- AgBI4 (Cmcm): the RPA on the volume (on r2SCAN's orbitals) RPA equilibrium volume 32.89 Å^3/atom
- K3Ni3GeTa3O17 (P3m1): the RPA on the volume (on r2SCAN's orbitals) RPA equilibrium volume 10.99 Å^3/atom
- K2Na2VMo3O12 (P4mm): the RPA on the volume (on PBEsol's orbitals) RPA equilibrium volume 11.66 Å^3/atom
- U2OsGa3 (P63/mmc): the RPA on the volume (on r2SCAN's orbitals) RPA equilibrium volume 17.60 Å^3/atom
- Na2CoAlO4 (Pc): the RPA on the volume (on r2SCAN's orbitals) RPA equilibrium volume 12.92 Å^3/atom
- MnFe6Al3 (P21/m): the RPA on the volume (on r2SCAN's orbitals) RPA equilibrium volume 12.74 Å^3/atom
- Ru7Si8 (R3): the RPA on the volume (on r2SCAN's orbitals) RPA equilibrium volume 13.50 Å^3/atom
- Al3V2O8 (P21): the RPA on the volume (on r2SCAN's orbitals) RPA equilibrium volume 9.23 Å^3/atom
- U4Co3Ni (P-4m2): the RPA on the volume (on r2SCAN's orbitals) RPA equilibrium volume 14.78 Å^3/atom
- Na2FeO3 (Cc): the RPA on the volume (on r2SCAN's orbitals) RPA equilibrium volume 11.56 Å^3/atom
- Ta2NiH3 (Cc): the RPA on the volume (on r2SCAN's orbitals) RPA equilibrium volume 8.79 Å^3/atom
- Li22Cu4O13 (C2/m): the RPA on the volume (on r2SCAN's orbitals) RPA equilibrium volume 8.77 Å^3/atom
- ordered InTe0.5S2.5 (P1): the RPA on the volume (on r2SCAN's orbitals) RPA equilibrium volume 27.81 Å^3/atom
- ZrNi4Ag (F-43m): the RPA on the volume (on r2SCAN's orbitals) RPA equilibrium volume 13.16 Å^3/atom
- AgGaI4 (I-4): the RPA on the volume (on r2SCAN's orbitals) RPA equilibrium volume 38.35 Å^3/atom
- MgPt7 (Fm-3m): the RPA on the volume (on r2SCAN's orbitals) RPA equilibrium volume 15.19 Å^3/atom
- Co2MnO5(OH) (Cm): the RPA on the volume (on r2SCAN's orbitals) RPA equilibrium volume 8.48 Å^3/atom
- Li3WO4(OH) (P63mc): the RPA on the volume (on r2SCAN's orbitals) RPA equilibrium volume 14.38 Å^3/atom
- MgSnP2 (I-42d): the RPA on the volume (on r2SCAN's orbitals) RPA equilibrium volume 24.54 Å^3/atom
- Na5LiB6O12 (P1): the RPA on the volume (on PBEsol's orbitals) RPA equilibrium volume 8.28 Å^3/atom
- Na8Sn4O11 (P1): the RPA on the volume (on PBEsol's orbitals) RPA equilibrium volume 12.72 Å^3/atom
- SrAlSi5O2N7 (P1): the RPA on the volume (on r2SCAN's orbitals) RPA equilibrium volume 12.23 Å^3/atom
- Sr3O(OH)4 (P-3m1): the RPA on the volume (on r2SCAN's orbitals) RPA equilibrium volume 13.80 Å^3/atom
- Li2MgHfO4 (I-4m2): the RPA on the volume (on r2SCAN's orbitals) RPA equilibrium volume 9.76 Å^3/atom